Calculations on Rb4PbO3 (Pbca, #61) with r²SCAN yield an EFG Vzz (Pb) of -25.9 ×10²¹ V/m² and an EFG asymmetry parameter η at the Pb site of 0.10. Calculations on Na6InF12 (R-3, #148) with r²SCAN yield a calculated minimum direct band gap of 1.37 eV. With r²SCAN, we obtain for Au3ZnGa2 (Pmmn, #59) a plasma energy ħω_p of 5.87 eV, an RMS Fermi velocity of 10.9 ×10⁵ m/s, a resistivity–mean free path product (ρλ) of 16.4 ×10⁻¹⁶ Ω m², a minimum unscreened plasma frequency of 5.76 eV, a highest plasma frequency ωp in any direction of 5.94 eV and an electrical resistivity times electron mean free path (ρ·λ) for transport along the best axis of 15.6 ×10⁻¹⁶ Ω m². With r²SCAN, we obtain for TiTaSn (I4/mmm, #139) a Re(ε) at 633 nm of 0.99 and an imaginary permittivity ε″ at 633 nm of 17.